PBE predicts that tetragonal BaFe2As2 (space group I4/mmm) (+2% uniaxial strain along [110]) (remark: doubtful) has an electronic DOS in a window of about ±0.2 eV centered on the Fermi energy of 0.611 states/eV per atom, an E_strain of 2.871 meV per atom and a uniaxial stress (tension positive) of 2.405 GPa.
PBE predicts that PbAl2HfO6 (space group P4/mmm, tetragonal) has a C33 of 315.3 GPa, a C44 of 130.7 GPa, a ν_VRH of 0.245, a vL (polycrystal) of 6.413 km/s, a polycrystalline transverse sound velocity of 3.728 km/s and a θD^el of 564.3 K.
r²SCAN+rVV10 gives K2PbSnCl6 (space group P4/mmm, tetragonal) a volume per atom of 34.2 Å³/atom.
PBE gives Ti3Ga (space group I4/mmm) an electronic DOS in a window of about ±0.2 eV centered on the Fermi energy of 0.914 states/eV per atom and an average electron speed at the Fermi level of 2.517 10⁵ m/s.